crystal & case & functional & remark & result \\
\hline
β-Si3N4(0001) with Si-H and NH surface densities of 6.0 and 6.0 nm⁻² & reaction Si-H* + HfCp(NMe2)3 → Si-Hf(C5H5)(NMe2)2* + HNMe2 (HfCp(NMe2)3 = (cyclopentadienyl)tris(dimethylamido)hafnium), 1.50 nm² supercell, gas pressure 10 Pa & transition-state theory on rev-vdW-DF2//r²SCAN+rVV10 & this method missed its lab check on sticking probabilities; a lower path may exist; with estimated vibrations & log10 of the first-order rate constant for reaction of the adsorbed species, in s⁻¹, at 250 °C -9.4 \\
a-Ta2O5 with a surface OH coverage of 4.7 per nm² & reaction Mo(MeCp)(CO)2(NO) → Mo(MeCp)(CO)(NO)* + CO (Mo(MeCp)(CO)2(NO) = dicarbonyl(methylcyclopentadienyl)(nitrosyl)molybdenum), 1.27 nm² supercell, gas pressure 10 Pa & transition-state theory on HSE06-D3(BJ)//r²SCAN+rVV10 & r2SCAN+rVV10 missed its lab check on sticking probabilities; one patch of a glass that a learned potential made; other bonds change too; the slab has a lower form; with estimated vibrations & log10 of the first-order rate constant for reaction of the adsorbed species, in s⁻¹, at 250 °C -2.5 \\
amorphous TiO2 with 4.1 OH per nm², carrying the product of O-H* + Mo(MeCp)(CO)2(NO) → O-Mo(CO)2(NO)* + MeCpH & reaction Mo(CO)2(NO)* + H2 → Mo(CO)(NO)(H2)* + CO, 1.46 nm² supercell, gas pressure 10 Pa & transition-state theory on optB88-vdW//r²SCAN+rVV10 & not checked against measurements; one patch of a glass that a learned potential made; with estimated vibrations & log10 of the first-order rate constant for reaction of the adsorbed species, in s⁻¹, at 250 °C -5.4 \\
amorphous SiO2 after drying, with exposed, strained Si and a free OH coverage of 1.4 per nm² & reaction [C6H5N]H* + Hf(NMe2)4 → [C6H5N]Hf(NMe2)3* + HNMe2 (Hf(NMe2)4 = tetrakis(dimethylamido)hafnium) at a full inhibitor layer of aniline (bound by aniline → C6H6N* + H*; 1.4 per nm²), 1.45 nm² supercell, gas pressure 10 Pa & transition-state theory on optB88-vdW//r²SCAN+rVV10 & not checked against measurements; a higher saddle may lie on the way; an unconfirmed saddle; one patch of a glass that a learned potential made; the slab has a lower form; with estimated vibrations & log10 of the first-order rate constant for reaction of the adsorbed species, in s⁻¹, at 250 °C -1.4 \\
clean Cu(111) & reaction Ru(tmm)(CO)3 → Ru(tmm)(CO)2* + CO* (Ru(tmm)(CO)3 = tricarbonyl(trimethylenemethane)ruthenium) at a full inhibitor layer of 1,3-dimethylimidazol-2-ylidene (bound by IMe → C5H7N2* + ½ H2; 3.4 per nm²), 1.48 nm² supercell, gas pressure 10 Pa & transition-state theory on rev-vdW-DF2//r²SCAN+rVV10 & not checked against measurements; an unconfirmed saddle; with estimated vibrations & log10 of the first-order rate constant for reaction of the adsorbed species, in s⁻¹, at 250 °C -3.6; log10 of the reverse rate constant in s⁻¹ at 250 °C -1.4; lg of the reactive collision probability at the surface at 250 °C -18.7 \\
clean Ru(10-10) & reaction [C5H14NSi]* + Ru(EtCp)2 → EtCp* + [C5H14NSi]Ru(EtCp)* (Ru(EtCp)2 = bis(ethylcyclopentadienyl)ruthenium) at a full inhibitor layer of (dimethylamino)trimethylsilane (bound by SiMe3(NMe2) → SiC5H14N* + ½ H2; 2.2 per nm²), 0.92 nm² supercell, gas pressure 10 Pa & transition-state theory on rev-vdW-DF2//r²SCAN+rVV10 & not checked against measurements; from a constrained structure, not a true saddle; its electronic state is in doubt; r2SCAN+rVV10's magnetism here may be an artefact; with estimated vibrations & log10 of the first-order rate constant for reaction of the adsorbed species, in s⁻¹, at 250 °C -30.4 \\
a-HfO2:OH (6.7 per nm²) with Mo(cht)(CO)2* from the Mo(cht)(CO)3 → Mo(cht)(CO)2* + CO step & reaction Mo(cht)(CO)2* + H2 → MoH(cht)(CO)2* + H* (with that H on an atom that held the fragment, with further changes of bonds), 1.19 nm² supercell, gas pressure 10 Pa & transition-state theory on optB88-vdW//r²SCAN+rVV10 & not checked against measurements; one patch of a glass that a learned potential made; other bonds change too; the precursor's own reaction is doubtful; the reference surface relaxed to a lower form; the saddle may be that of another motion; the surface rearranged as it relaxed; with estimated vibrations & log10 of the first-order rate constant for reaction of the adsorbed species, in s⁻¹, at 250 °C 2.6 \\
clean Co(0001) & reaction [C4H9S]* + CoCp2 → C5H5* + [C4H9S]Co(C5H5) (CoCp2 = bis(cyclopentadienyl)cobalt) at a full inhibitor layer of butanethiol (bound by BuSH → C4H9S* + ½ H2; 6.1 per nm²), less one molecule per cell,, 1.47 nm² supercell, gas pressure 10 Pa & transition-state theory on rev-vdW-DF2//r²SCAN+rVV10 & not checked against measurements; a structure isn't fully relaxed; an inhibitor lifts off the surface, over an unknown barrier; from a constrained structure, not a true saddle; its electronic state is in doubt; with estimated vibrations & log10 of the first-order rate constant for reaction of the adsorbed species, in s⁻¹, at 250 °C -14.7 \\
H/Si(100)-(2×1) at one H per dimer atom & reaction Si-H* + Hf(MeCp)2Me(OMe) → Si-OMe* + HfH(MeCp)2Me (Hf(MeCp)2Me(OMe) = methoxo(methyl)bis(methylcyclopentadienyl)hafnium), 1.18 nm² supercell, gas pressure 10 Pa & transition-state theory on HSE06-D3(BJ)//r²SCAN+rVV10 & r2SCAN+rVV10 missed its lab check on sticking probabilities; a higher saddle may lie on the way; an unconfirmed saddle; from a constrained structure, not a true saddle & log10 of the first-order rate constant for reaction of the adsorbed species, in s⁻¹, at 250 °C -2.8 \\
Mo(110)-(2×1)-O (0.5 ML, threefold hollow sites) & reaction Hf(NMe2)4 → HfC6H18N3* + C2H6N* (Hf(NMe2)4 = tetrakis(dimethylamido)hafnium) at a full inhibitor layer of butanethiol (bound by BuSH → C4H9S* + ½ H2; 5.0 per nm²), 1.82 nm² supercell, gas pressure 10 Pa & transition-state theory on rev-vdW-DF2//r²SCAN+rVV10 & not checked against measurements; from a constrained structure, not a true saddle; the inhibitors move aside, over an unknown barrier; with estimated vibrations & log10 of the first-order rate constant for reaction of the adsorbed species, in s⁻¹, at 250 °C -54.3 \\
bare W(110) & reaction [C2H5S]* + HfCl4 → Cl* + [C2H5S]HfCl3* at a full inhibitor layer of ethanethiol (bound by EtSH → C2H5S* + ½ H2; 6.1 per nm²), less one molecule per cell,, 1.48 nm² cell, gas at 10 Pa & transition-state theory on optB88-vdW//r²SCAN+rVV10 & not checked against measurements; from a constrained structure, not a true saddle; the top may be a constrained point on the way into the layer; with estimated vibrations & log10 of the first-order rate constant for reaction of the adsorbed species, in s⁻¹, at 250 °C 6.9 \\
clean TiN(100) & reaction [C4H9S]* + ZrCl4 → Cl* + [C4H9S]ZrCl3 at a full inhibitor layer of butanethiol (bound by BuSH → C4H9S* + ½ H2; 5.6 per nm²), 1.78 nm² supercell, gas pressure 10 Pa & transition-state theory on optB88-vdW//r²SCAN+rVV10 & not checked against measurements; from a constrained structure, not a true saddle; the reference layer relaxed to a lower form; the top may be a constrained point on the way into the layer; with estimated vibrations & log10 of the first-order rate constant for reaction of the adsorbed species, in s⁻¹, at 250 °C -15.9; lg of the reactive collision probability at the surface at 250 °C -29.1 \\
(0001) surface of wurtzite CoO bearing 5.7 bridging OH groups per square nanometre, representing cobalt native oxide & reaction O-H* + MoO2Cl2 → O-MoO2Cl* + HCl at a full inhibitor layer of acetylacetone (enol) (bound by Hacac + OH* → C5H7O2* + H2O; 2.8 per nm²), 1.40 nm² supercell, gas pressure 10 Pa & transition-state theory on HSE06-D3(BJ)//r²SCAN+rVV10 & not checked against measurements; from a constrained structure, not a true saddle; its electronic state is in doubt; the top may be a constrained point on the way into the layer; the true top may be higher; with estimated vibrations & log10 of the first-order rate constant for reaction of the adsorbed species, in s⁻¹, at 400 °C -4.6; lg of the reactive collision probability at the surface at 400 °C -4.5 \\
Si0.5Ge0.5(100)-(2×1), with one H on each dimer atom & reaction Ge-H* + MoCl5 → Ge-Cl* + MoHCl4, 1.22 nm² cell, gas at 10 Pa & transition-state theory on rev-vdW-DF2//r²SCAN+rVV10 & this method missed its lab check on sticking probabilities; one random arrangement of the alloy; with estimated vibrations & log10 of the first-order rate constant for reaction of the adsorbed species, in s⁻¹, at 250 °C 6.5 \\
4H-SiC(0001) slab with every top-layer silicon atom terminated by one hydrogen atom & reaction Si-H* + Hf(MeCp)2Me(OMe) → Si-Me* + HfH(MeCp)2(OMe) (Hf(MeCp)2Me(OMe) = methoxo(methyl)bis(methylcyclopentadienyl)hafnium), 0.98 nm² supercell, gas pressure 10 Pa & transition-state theory on ωB97M-V//r²SCAN+rVV10 & r2SCAN+rVV10 missed its lab check on sticking probabilities; a lower path may exist; on the hexagonally stacked one of this polytype's two terraces; with estimated vibrations & log10 of the first-order rate constant for reaction of the adsorbed species, in s⁻¹, at 250 °C -14.3 \\
a-Al2O3 with a surface OH coverage of 7.2 per nm² & reaction [C8H11O2Si]* + Mo(CO)6 → [C8H11O2Si]Mo(CO)5* + CO at a full inhibitor layer of trimethoxy(phenyl)silane (bound by SiPh(OMe)3 + H* → SiC8H11O2* + CH4O; 1.8 per nm²), less one molecule per cell,, 1.11 nm² supercell, gas pressure 10 Pa & transition-state theory on HSE06-D3(BJ)//r²SCAN+rVV10 & not checked against measurements; one patch of a glass that a learned potential made; the slab has a lower form; with estimated vibrations & log10 of the first-order rate constant for reaction of the adsorbed species, in s⁻¹, at 250 °C -2.7 \\
a-MoO3:OH (4.1 nm⁻², Mo native-oxide model) after MoO2Br2 chemisorption, O-H* + MoO2Br2 → O-MoO2Br* + HBr & reaction MoO2Br* + H2 → (MoO2Br·H2)* (with its H-H bond parted), 1.46 nm² supercell, gas pressure 10 Pa & transition-state theory on optB88-vdW//r²SCAN+rVV10 & not checked against measurements; a structure isn't fully relaxed; one patch of a glass that a learned potential made; the path was followed in a higher electronic state; the precursor's own reaction is doubtful; with estimated vibrations & log10 of the first-order rate constant for reaction of the adsorbed species, in s⁻¹, at 250 °C -7.1 \\
clean NiAl(110) & reaction MoO2Cl2 → MoO2Cl* + Cl* at a full inhibitor layer of aniline (bound by aniline → C6H6N* + ½ H2; 4.3 per nm²), 0.92 nm² supercell, gas pressure 10 Pa & transition-state theory on optB88-vdW//r²SCAN+rVV10 & not checked against measurements; from a constrained structure, not a true saddle; the inhibitors move aside, over an unknown barrier; the top may be a constrained point on the way into the layer; with estimated vibrations & log10 of the first-order rate constant for reaction of the adsorbed species, in s⁻¹, at 400 °C -0.4 \\
clean Ir(111) & reaction HfCp(NMe2)3 → Hf(NMe2)3* + C5H5* (HfCp(NMe2)3 = (cyclopentadienyl)tris(dimethylamido)hafnium), 1.02 nm² supercell, gas pressure 10 Pa & transition-state theory on rev-vdW-DF2//r²SCAN+rVV10 & this method missed its lab check on sticking probabilities; crowded by its periodic images; the adsorbed molecule has a nearly broken bond; with estimated vibrations & log10 of the first-order rate constant for reaction of the adsorbed species, in s⁻¹, at 250 °C -3.1 \\
H/Ge(100)-(2×1) at one H per dimer atom & reaction Ge-H* + SiCl4 → Ge-SiCl3* + HCl, 1.28 nm² supercell, gas pressure 10 Pa & transition-state theory on optB88-vdW//r²SCAN+rVV10 & r2SCAN+rVV10 missed its lab check on sticking probabilities; with estimated vibrations & log10 of the first-order rate constant for reaction of the adsorbed species, in s⁻¹, at 250 °C -2.7 \\
hydroxylated monoclinic ZrO2(-111) with 4.5 bridging OH nm⁻² & reaction Si(nPr)(OMe)3 → Si(nPr)(OMe)2* + OMe* (with one of the surface's OH pulled off it and onto the Si; Si(nPr)(OMe)3 = trimethoxy(propyl)silane), 1.33 nm² supercell, gas pressure 10 Pa & transition-state theory on rev-vdW-DF2//r²SCAN+rVV10 & this method missed its lab check on sticking probabilities; a higher saddle may lie on the way; includes a rearrangement of the surface; with estimated vibrations & log10 of the first-order rate constant for reaction of the adsorbed species, in s⁻¹, at 250 °C 6.5 \\
clean Pt(111) & reaction Ru(tmm)(CO)3 → Ru(tmm)(CO)3* (between the inhibitors; Ru(tmm)(CO)3 = tricarbonyl(trimethylenemethane)ruthenium) at a full inhibitor layer of pyridine (bound by pyridine → C5H4N* + ½ H2; 4.2 per nm²), less one molecule per cell,, 1.67 nm² supercell, gas pressure 10 Pa & transition-state theory on rev-vdW-DF2//r²SCAN+rVV10 & not checked against measurements; from a constrained structure, not a true saddle; the inhibitors move aside, over an unknown barrier; the top may be a constrained point on the way into the layer; with estimated vibrations & log10 of the first-order rate constant for reaction of the adsorbed species, in s⁻¹, at 250 °C 1.9 \\